## zinc-blende GaP [F-43m], gallium-site mercury, charge 0, spin 1/2, about Cs symmetry, nucleus: P with 4 Ga at 2.36 to 2.37 Å, 3.76 Å from the atom with the most spin, mean of 2 alike
HSE06 hybrid DFT results
remark: probably depends on the cell's size; sensitive to the k-mesh; the isotropic part lacks core polarization
A_iso(³¹P): 16.9 MHz
dipolar ³¹P hyperfine coupling T (A∥ = A_iso + 2T): 18.7 MHz